Simulation summary

- ordered Ga₀.₈Al₀.₂As in I-4, no. 82, +0.5% biaxial strain in the (001) plane: HSE06@PBE calculated smallest direct gap 1.447 eV [expt.: Ga0.8Al0.2As (alloy, F-43m): band gap 1.7 eV (film, host layers of quantum well solar cell)]
- Ba₂TlNbO₆ in R-3, no. 148, +1.6% uniaxial strain along [0001], other dimensions held: DFT-PBEsol calculated smallest direct gap 2.309 eV
- Ag2SnS2Te in Cmc21, +1.5% uniaxial strain along [100]: TASK calculated smallest direct gap 1.064 eV
- MgCdS2 in P4/mmm, at 6 GPa: r²SCAN0 calculated smallest direct gap 3.836 eV
- ordered Sc₀.₆In₀.₄N in Immm, no. 71, +1.5% biaxial strain in the (100) plane: HSEsol calculated smallest direct gap 1.955 eV
- C₃H₃BrO₂ in Cmc2₁, no. 36, at 3 GPa: r²SCAN+D3(BJ) calculated smallest direct gap 3.019 eV
- Sr2CuO2I in R-3m, -0.8% biaxial strain in the (0001) plane: DFT-HSE06 calculated smallest direct gap 4.230 eV, E(ε) − E(0) 1.192 meV atom⁻¹, average in-plane stress (σxx + σyy)/2 (tensile > 0) -0.810 GPa
- CuAlO₂ in C2, no. 5: DFT-HSE06 calculated smallest direct gap 2.056 eV
- Al₇As₄Sb₃ in R3, no. 146, +2.4% uniaxial strain along [0001], other dimensions held: DFT-HSE06 calculated smallest direct gap 2.126 eV, reciprocal of the direction-averaged inverse hole effective mass 0.234 mₑ, E(ε) − E(0) 5.904 meV atom⁻¹, σ_uniaxial (tensile > 0) 3.045 GPa
- C₁₈H₄F₄N₄Te₄ in P-1, no. 2: MS1 calculated smallest direct gap 1.381 eV
- BaMgAg₂As₂O₈ in P-3, no. 147, on the lattice of BaMgAg2V2O8: DFT-HSE06 calculated smallest direct gap 4.024 eV
- ZrHf₂GeO₈ in Cm, no. 8: DFT-HSE06 calculated smallest direct gap 5.726 eV
- AgMnPO5 in P-1: DFT-HSE06 calculated smallest direct gap 1.133 eV, maximum atom-resolved spin moment 2.830 μ_B
- C₆H₁₂Se₂ in P-1, no. 2: M08-HX calculated smallest direct gap 5.321 eV
- KTlAu₂I₄ in I222, no. 23, -1.2% biaxial strain in the (010) plane: DFT-HSE06 calculated smallest direct gap 3.522 eV, reciprocal of the direction-averaged inverse hole effective mass 1.260 mₑ, E(ε) − E(0) 0.455 meV atom⁻¹, average in-plane stress (σxx + σyy)/2 (tensile > 0) -0.139 GPa
- B₄P₃As in I-42m, no. 121: GFN1-xTB (tight binding) calculated smallest direct gap 1.838 eV
- CBr₂Se₄ in Pna2₁, no. 33: v2-sregTM calculated smallest direct gap 1.895 eV
- CsRb₂BiO₄ in I-42m, no. 121: DFT-r2SCAN calculated smallest direct gap 2.315 eV
- ScSnIO6 in P312: DFT-HSE06 calculated smallest direct gap 2.233 eV, median optical transition energy 6.639 eV
- MgHg₂S₂Se in C2, no. 5: r²SCAN+rVV10 calculated smallest direct gap 1.492 eV
- Pd₂TeSeO₆ in Cm, no. 8, +2% uniaxial strain along [010]: QSGW calculated smallest direct gap 3.488 eV
- RbKSrCr2O8 in R3m, +4.5% biaxial strain in the (0001) plane, other dimensions held: DFT-HSE06 calculated smallest direct gap 4.579 eV, E(ε) − E(0) 15.15 meV atom⁻¹, average in-plane stress (σxx + σyy)/2 (tensile > 0) 3.053 GPa
- 3R-WS2 in R3m, +0.5% uniaxial strain along [1-100]: M06-2X calculated smallest direct gap 4.242 eV [expt.: unstrained WS2 (3R, R3m): smallest direct gap 2.06 eV (77 K, A exciton transition energy, exciton binding not added)]
- Zn₂Cd₃SSe₄ in Imm2, no. 44: DFT-HSE06 calculated smallest direct gap 1.956 eV